Calculated properties

tetragonal KAg2PS4 [#121]
functional: DFT-HSE06
energy of formation: -0.58 eV/atom

orthorhombic Na2ZnH4 [#70]
functional: DFT-PBE
energy of formation: -0.16 eV/atom